Calculated properties

When Ge<sub>4</sub>IrPd<sub>2</sub>Pt (Pm) is calculated with LDA (remark: doubtful: it includes the strain energy of another functional's geometry), the energy of mixing from IrPdGe2 and PtPdGe2 in the Pmn21 structure is -1.567 meV/atom.